{"formula": "(100)-oriented VNb₂Si₂ surface", "sg": "P4/mbm, No. 127", "case": "13.0 Å film", "xc": "BEEF-vdW", "work function φ [eV]": 4.43}
{"formula": "ScMoO2", "sg": "R-3m", "xc": "HSE06 hybrid DFT", "remark": "doubtful: it includes the strain energy of another functional's geometry", "E_f [eV/atom]": -2.11}
{"formula": "CaIrO3-type MgGeO₃", "case": "substitutional In impurity at the Ge site (InGe), 25% In", "xc": "HSE12s", "total magnetization of the cell [μB]": 1, "largest single-site spin moment (m_max) [μB]": 0.270}
{"formula": "In₆P₂As₃Sb", "sg": "P4̄m2, No. 115", "case": "substitutional Se impurity at the Sb site (SeSb), 1 in 4", "xc": "HSE06 hybrid DFT", "ΔE_sub [eV]": -0.21}
{"formula": "Al₄Ag₃", "sg": "R3̄m, No. 166", "xc": "DFT (PBEsol)", "V/N [Å^3/atom]": 16.3}
{"formula": "Co₅Cr", "sg": "C2/m, No. 12", "xc": "MEAM (force field)", "GH [GPa]": 71.47, "Hill Young's modulus EH [GPa]": 191.2, "Voigt-Reuss-Hill Poisson ratio ν_VRH": 0.338, "longitudinal sound velocity vl (polycrystalline) [km s⁻¹]": 5.805, "isotropic aggregate VS [km s⁻¹]": 2.875, "Debye temperature from elastic constants [K]": 430.7}
{"formula": "Zn₃Cd₅Se₈", "sg": "P3m1, No. 156", "case": "neutral Se vacancy (VSe) (site 1 of 8), 48-atom cell", "xc": "HSE06 hybrid DFT", "calculated largest energy gap near the Fermi level [eV]": 1.551, "calculated gap between the highest occupied and lowest unoccupied levels [eV]": 1.551}
{"formula": "GaAl₃Ag₄Te₈", "sg": "P1, No. 1", "xc": "PET-OMat-S (machine-learned potential)", "isotropic aggregate VS [km s⁻¹]": 1.643, "Debye temperature from elastic constants [K]": 174.1}
{"formula": "TaCs₂Br₃ClI₂", "sg": "Fmm2, No. 42", "xc": "r2SCAN meta-GGA", "V/N [Å^3/atom]": 38.2}
{"formula": "(100)-oriented NiRb₂H₄ surface", "sg": "I4/mmm, No. 139", "case": "11.7 Å film", "xc": "DFT (PBEsol)", "electron affinity χ [eV]": 1.99}
{"formula": "In4AlGaP4Sb2", "sg": "Cm", "xc": "r2SCAN meta-GGA", "density [g cm⁻³]": 4.798, "average nearest-neighbor distance ⟨dNN⟩ [Å]": 2.478, "lattice constant a [Å]": 7.345, "cell length b [Å]": 12.57, "lattice constant c [Å]": 7.345, "conventional unit cell angle β [degrees]": 109.6}
{"formula": "HfNAt", "sg": "Pmmn, No. 59", "xc": "rVV10", "remark": "without LO-TO splitting", "maximum zone-center phonon frequency (no LO-TO splitting) [cm^-1]": 632}
{"formula": "AuPt₃La₄", "sg": "Pmm2, No. 25", "case": "neutral Au interstitial (Auᵢ), 32-atom cell, from the pure elements", "xc": "r2SCAN meta-GGA", "E_f [eV]": 0.88}
{"formula": "BiTeSe₄", "sg": "P2/m, No. 10", "case": "isolated sheet, 2 layers", "xc": "DFT-LDA", "work function φ [eV]": 5.68}
{"formula": "(010)-oriented NbCuK₂Se₄ surface", "sg": "Fddd, No. 70", "case": "6.7 Å film", "xc": "DFT (PBEsol)", "E_surf [J/m2]": 0.19}
{"formula": "Mo4C3", "sg": "R3m", "case": "(11-20) surface, 4.5 Å film", "xc": "DFT-LDA", "remark": "doubtful: it includes the strain energy of another functional's geometry", "E_surf [J/m2]": 3.15}
{"formula": "Nb₂CdO₆", "sg": "Amm2, No. 38", "xc": "r2SCAN meta-GGA", "electron effective mass m* [m0]": 1.30}
{"formula": "(100)-oriented Zr₅HfN₅ surface", "sg": "C2/m, No. 12", "case": "9.6 Å film", "xc": "r2SCAN meta-GGA", "calculated VBM–CBM gap [eV]": 0.00}
{"formula": "AgPdF₄", "case": "slab cut parallel to the (100) plane, about 11 Å thick ({110} on the underlying tetragonal axes), with Br for the outermost F", "xc": "PBEsol+DMFT", "calculated VBM–CBM gap [eV]": 0.00}
{"formula": "(101)-oriented CuAg₉ surface", "sg": "P4/mmm, No. 123", "case": "11.3 Å film", "xc": "HSE03", "remark": "doubtful: it includes the strain energy of another functional's geometry", "E_surf [J/m2]": 0.92}
{"formula": "Ba3Ti2MnO9", "sg": "P-3m1", "case": "neutral Li interstitial, 45-atom cell", "xc": "PBEsol+U", "total magnetization of the cell [μB]": 10, "largest single-site spin moment (m_max) [μB]": 3.753}
{"formula": "beta-Y₂NCl₃", "case": "substitutional I impurity at the Cl site (ICl) (site 2 of 3), 1 in 18", "xc": "r2SCAN meta-GGA", "lattice constant a [Å]": 16.94, "cell length b [Å]": 3.818, "lattice constant c [Å]": 11.06, "⟨dNN⟩ (dopant site, 3-fold coordination) [Å]": 3.144, "ΔV/V (per-atom volumes) [%]": 8.312}
{"formula": "(110)-oriented Cu₄Au surface", "sg": "I4/m, No. 87", "case": "4.1 Å film", "xc": "r2SCAN meta-GGA", "average nearest-neighbor distance ⟨dNN⟩ [Å]": 2.488, "extent of the slab's atomic coordinates along the surface normal [Å]": 2.989, "separation of the closest pair of atoms [Å]": 2.471}
{"formula": "NbCu2Zn3", "sg": "P4/mmm", "case": "Sn substituting for Zn (14-fold site), 1 in 12", "xc": "optPBE-vdW", "remark": "doubtful: it includes the strain energy of another functional's geometry", "ΔE_sub [eV]": 0.61}